Computed values

formula  symmetry  system  functional  remark  result
reaction Ir(CH2CHCHCH2)Cp(g) + 18 H2O(g) → Ir(s) + 9 CO2(g) + 47/2 H2(g)  -  -  optB88-vdW//rev-vdW-DF2  this method missed its lab check, putting depositions too far uphill  reaction energy (electronic) 5.45 eV; reaction free energy at 200 °C with each gas at 1 bar -5.38 eV; reaction free energy at 300 °C with each gas at 1 bar -6.79 eV; reaction free energy at 400 °C with each gas at 1 bar -8.26 eV
the reaction cyclo[CCHCHCHCHCH]* → CHCHCHCHCHC* on Ni(111)  -  -  rev-vdW-DF2  this method missed its lab check  reaction barrier measured from the adsorbed reactant 0.67 eV
cyclo[C(C)CHCHCHCH]* on Rh(211)  -  -  optB88-vdW//rev-vdW-DF2  the same calculation in rev-vdW-DF2 missed its lab check  formation energy with CH4(g) and H2(g) as reference states 5.29 eV
aqueous [Sn(H2O)6]⁴⁺  -  octahedral, singlet  B3LYP-D4/C-PCM with 12 explicit outer waters  -  mean Sn–O(water) bond distance 2.085 Å; average number of H-bonds donated to outer-shell waters 12; mean count of accepted hydrogen bonds from outer-sphere water 0.0
Σ29 (423)[11-2] symmetric tilt grain boundary in diamond-cubic Si  -  -  DFT-PBEsol  not checked against measurements  grain-boundary energy, γ_GB 0.687 J m-2
non-crystalline InGaZnO4 formed by cooling at 270 kelvin per picosecond  -  Zn atom (with a share of the trapped electrons; neighbours O at 1.97, 2.26, 2.29 and 2.47 Å; nearest metal In at 2.60 Å; 1.82 Å from the defect) at an O vacancy (charge 0; the missing O was bonded to 2 In, 1 Ga and 1 Zn; nearest metals Zn at 1.8 Å, In at 1.9 Å, In at 2.7 Å, Ga at 3.3 Å and Ga at 3.5 Å)  LAK ΔSCF on r2SCAN geometries  not checked against measurements; a learned potential made the glass; includes a lasting rearrangement of the glass  ΔBE(Zn 2p) relative to the Zn mean in the defect-free film 0.28 eV
a-SiO2 slab with 4.1 surface OH per nm²  -  reaction Ru(acac)2(CO)2 → Ru(acac)2(CO)* + CO (Ru(acac)2(CO)2 = bis(acetylacetonato)dicarbonylruthenium) at a full inhibitor layer of (dimethylamino)trimethylsilane (bound by SiMe3(NMe2) + H* → SiC3H9* + C2H7N; 2.8 per nm²), less one molecule per cell,, lateral cell area: 1.45 nm²  r2SCAN+rVV10  an unconfirmed saddle; one patch of a glass that a learned potential made; the slab has a lower form  length of the reacting Ru–O bond in the transition-state structure 2.89 Å; length of the reacting Ru–C bond in the transition-state structure 2.79 Å
isolated neutral Hf–Au atom pair  -  lowest state found, repulsive part of V(R), classical collision of moving Au with stationary Hf, lab-frame projectile energy  scalar-relativistic r2SCAN  not checked against measurements  S_n at 210 eV 564 eV Å²; S_n at 631 eV 1140 eV Å²; S_n at 2104 eV 2290 eV Å²; S_n at 6311 eV 4060 eV Å²
the gas-phase dissociation SnMe3(CH2Ph) → SnMe3 + CH2Ph  -  -  PBE0-D3(BJ)//ωB97X-D3(BJ)  not checked against measurements  bond strength (BDE, 0 K) 2.43 eV
Al0.75Sc0.25N (wurtzite), Ga content 8.33% of cation sites  -  (0001) thin film under -1% biaxial strain, one quasirandom Al32Sc12Ga4N48 supercell  DFT (LDA)  the same calculation in r2SCAN+rVV10 missed its lab check  k_t² 12.4 %
the Σ9 (221)[1-10] symmetric tilt grain boundary in diamond-cubic Ge  -  -  DFT-HSE06  not checked against measurements  grain-boundary energy, γ_GB 0.184 J m-2
tetragonal TaAs  I4_1md  free-standing wire, 1.24 nm across and running along [100],, 24 atoms per unit cell, composition Ta12As12, T = 300 K, transport along the wire axis  RPBE on rescaled r2SCAN geometries  not checked against measurements; partly reconstructed from the ideal cut; its moments gain little, and may vanish with more k-points  ballistic conductance for a Fermi level shift of -0.2 eV 2.21 G₀; ballistic conductance for a Fermi level shift of -0.1 eV 2.69 G₀; ballistic conductance for a Fermi level shift of +0.1 eV 2.61 G₀; ballistic conductance for a Fermi level shift of +0.2 eV 4.54 G₀
amorphous indium gallium zinc oxide with an atomic ratio of In:Ga:Zn = 1:3:6  -  O atom (bonded to 2 In and 2 Zn; 3.76 Å from the defect) at an O vacancy holding two H (charge 0; as two H on metals; the missing O was bonded to 1 In, 1 Ga and 2 Zn; nearest metals Ga at 1.8 Å, Zn at 1.8 Å, Zn at 2.5 Å, In at 2.9 Å and Zn at 3.5 Å)  DFT-r2SCAN  not checked against measurements; a learned potential made the glass; includes a lasting rearrangement of the glass; with the core hole its sign may differ  initial-state O 1s core-level binding energy shift relative to the O average in the defect-free film 0.01 eV; initial-state chemical shift of the O 1s XPS binding energy from the same atom's defect-free value 0.07 eV
thermal ALD of Ru on Ru(0001) using RuF5 followed by AlH3(N(CH3)3)  -  doses: 10 Pa for 2 s then 100 Pa for 10 s, with 5 s purges  a mean-field microkinetic model on rev-vdW-DF2 (worse than guessing on published processes)  this model missed its lab check; some by-products' volatility is assumed; by-products leave only because the model's crowding weakens their binding; growth, with solid AlF3 favoured; the co-reactant alone keeps depositing its own metal; may be a numerical spike; the outcome rests on a by-product's vapour pressure, which is very unsure  net Ru gain per ALD cycle at a substrate temperature of 100 °C 0.79 atoms/nm²
MoOI3 on Mo(321)  -  -  RPBE//rev-vdW-DF2  the same calculation in rev-vdW-DF2 missed its lab check on binding energies; a pose with a barely broken bond is lower; some starts fell apart, so it may be short-lived  free energy of adsorption with harmonic vibrational contributions at 200 °C and 10 Pa -3.68 eV; free energy of adsorption with harmonic vibrational contributions at 300 °C and 10 Pa -3.37 eV; free energy of adsorption with harmonic vibrational contributions at 400 °C and 10 Pa -3.06 eV
amorphous hydrogenated silicon carbide (a-SiC:H) containing 42 at.% hydrogen (Si40C44H60 model)  -  one Ne atom, transition-state geometry, bottleneck of one supercell, Si11C11 ring, centered 1.62 Å from the nearest atom of the pristine host, shortest guest–host distance 2.01 Å for Ne···H  r2SCAN+rVV10  the glass is a bond-switching model  largest harmonic wavenumber of the guest species with the host immobilized 320 cm^-1; 2nd highest harmonic frequency of the guest (host atoms fixed) 160 cm^-1
an isolated pair of neutral Cl and Ga atoms  -  lowest electronic state found, head-on collision, by centre-of-mass energy  scalar-relativistic PBE0  not checked against measurements  minimum internuclear distance at a collision energy of 1 eV 1.599 Å; minimum internuclear distance at a collision energy of 3 eV 1.541 Å; minimum internuclear distance at a collision energy of 10 eV 1.407 Å; minimum internuclear distance at a collision energy of 30 eV 1.212 Å; minimum internuclear distance at a collision energy of 100 eV 0.942 Å; minimum internuclear distance at a collision energy of 300 eV 0.710 Å
AlN  P63mc  wurtzite structure, in biaxial tension in (0001), equal strains in the plane, free along its normal  DFT-r2SCAN  -  stiffness of the softest long-wavelength acoustic mode at 7% biaxial strain 42.2 GPa
acid ionization NH4⁺(aq) ⇌ H⁺(aq) + NH3(aq)  -  -  ωB97M-V/SMD//B3LYP-D4 with 12 explicit outer waters  the method's mean absolute error on like measurements is 1.1 log units  pKa value at 25 °C 8.1; standard reaction free energy ΔG° at 25 °C 46.2 kJ/mol
amorphous indium gallium zinc oxide with an atomic ratio of In:Ga:Zn = 3:1:2  -  Zn atom (bonded to 4 O at 1.94 to 2.06 Å), quenched structure 6, no defects  LAK on r2SCAN geometries  such values missed their lab check; a learned potential made the glass  ⁶⁷Zn NQCC (C_Q) 13.7 MHz
cubic C  Fd-3m  full screw dislocation, Burgers vector 1/2⟨110⟩, line along ⟨110⟩, core structure: glide set, reconstructed with a double period, dipole array with cores 12 Å apart  dielectric-dependent r2SCAN hybrid on r2SCAN geometries  the same calculation in HSE06 missed its lab check  topmost filled level measured from the top of the bulk valence band, at a bulk gap of 5.59 eV 0.08 eV; lowest unoccupied state above the bulk valence band maximum, for a bulk band gap of 5.59 eV 4.79 eV
CoCl2(10-14)  -  reaction Co* + 2 Cl* + CH3CN(g) → Co vacancy + CoCl2(CH3CN)(g) at a top Co atom (originally bonded to 5 Cl), lateral cell area of 1.49 nm²  HSE06-D3(BJ)//r2SCAN+rVV10  not checked against measurements  overall reaction energy per atom removed 2.10 eV
interstitial H near the interface of amorphous Al2O3 on amorphous InGa3Zn2O8  -  1.3 Å into the amorphous InGa3Zn2O8 from interface 2, bonded to 1 O at charge +1, bonded to 1 Ga + 1 In at charge -1  DFT-HSE06  one site in one model; not converged with the cell's size; its depth differs with its charge; this method missed its lab check  defect effective U parameter centered on charge state 0 -3.64 eV
amorphous indium gallium zinc oxide with an atomic ratio of In:Ga:Zn = 3:2:1  -  O atom (of those within 4 Å) whose 1s level changes most at an O vacancy (charge 0)  LAK on r2SCAN geometries  such values missed their lab check; a learned potential made the glass; some sites may ionize in a larger cell; some sites aren't minima in HSE06  unsigned ¹⁷O QCC (C_Q), avg. of 8 sites 3.85 MHz; minimum magnitude of the ¹⁷O quadrupolar coupling constant C_Q over 8 sites 2.16 MHz; ¹⁷O C_Q magnitude (max of 8 sites) 5.45 MHz; 1σ scatter of absolute ¹⁷O C_Q values over 8 sites 1.43 MHz
polar o-Hf0.5Zr0.5O2 with 6.25% of the cations replaced by Y and 1.56% of the O sites left vacant as compensation  -  biaxially strained (-1%) (111) film, single Hf15Zr15Y2O63 SQS, coherent polarization reversal through the tetragonal structure  DFT (LDA)  not checked against measurements  ΔE between final and initial polarization states, E_final − E_initial, with dopants kept on their original sites 16.9 meV per formula unit; spontaneous polarization P_s (half the switched charge along c) 52.8 μC/cm2
O_Bi point defect in suspended monolayer BiOCl  -  -  dielectric-dependent range-separated hybrid r2SCAN  a further charge may be stable  preferred charge state when the Fermi level lies at the middle of the band gap -1 e; highest stable charge state 2 e; smallest stable q (signed) -2 e
atomic S on the Si-terminated C54-TiSi2(111) surface  -  axes a < b < c, 1.5 S atoms/nm², most stable site  rev-vdW-DF2  the clean surface is partly reconstructed  frozen-host frequency of the lowest-lying of the three vibrational modes of the sulfur atom 169 cm^-1; frequency ν of the second stiffest of the three localized S modes with the host held fixed 223 cm^-1; S local vibrational mode (LVM) frequency, highest of three, host frozen 341 cm^-1
model native oxide of W: a-WO3, 4.1 OH nm⁻²  -  reaction Hf(NO3)4 → Hf(NO3)3* + NO3*, lateral cell area: 1.46 nm²  optB88-vdW//r2SCAN+rVV10  r2SCAN+rVV10 missed its lab check on barriers; one patch of a glass that a learned potential made; the saddle covers only part of the step  activation barrier relative to the adsorbed state 0.69 eV; E_TS relative to the separated reactants -0.84 eV
reaction Cu(hfac)(vtms)* → Cu(vtms)* + hfac* on Al-terminated θ-CuAl2(001) precovered with 5.5 CH3 per nm²  -  1.83 nm² cell, hfac: hexafluoroacetylacetonate, vtms: vinyltrimethylsilane, SiC5H12  r2SCAN+rVV10//rev-vdW-DF2  the same calculation in rev-vdW-DF2 missed its lab check on clean surfaces' barriers; the surface itself rearranges; the layer rearranges into a higher form than its reference, and a lower one may exist  E_TS − E(gas-phase reactant) -2.35 eV; change in apparent activation energy relative to the clean surface, both measured from the gas phase 0.96 eV
AlN (wurtzite), Ga content 66.7% of cation sites  -  no applied stress, one quasirandom Ga32Al16N48 supercell, single-domain homogeneous reversal by way of the h-BN-type structure  r2SCAN+rVV10  -  spontaneous polarization P_s (half the switched charge along c) 135.2 μC/cm2; mean anion travel with respect to the cation sublattice 1.250 Å; effective anion charge averaged over the switching path -2.97 e
unfunctionalized (10-10) face of ZnO in the wurtzite structure  -  surface Zn atom (bonded to 3 O, and to N of the adsorbate; level with the adsorbate-free surface's top heavy atom; Zn-O 1.91 to 2.01 Å, Zn-adsorbate N 2.04 Å) beside the adsorbed product of the step Hf(NMe2)4 → Hf(NMe2)3* + NMe2*, θ = 0.75 nm⁻²  HSE06 ΔSCF on r2SCAN+rVV10 geometries  its lab check passed, but had no case like this; the product may have lower forms  XPS chemical shift of Zn 2p3/2 from the substrate component -0.03 eV
Co substituting for Ni at the Σ3 (112)[1-10] symmetric tilt grain boundary in CsCl-type NiAl  -  boundary loaded with 2.49 solute atoms per nm²  r2SCAN + Landauer transport  this method missed its lab check on pure metals' clean boundaries; the solute hardly binds there; the solute's site lies off the boundary plane; what a magnetic solute adds depends strongly on the functional; the functionals differ on the solute's moment; may not be converged  change in specific resistance relative to the clean grain boundary 0.127 fΩ m²; specific resistance 0.418 fΩ m²; mean electron reflectivity 30.4 %; Landauer–Büttiker conductance per unit area 0.7287 ×10¹⁵ S/m²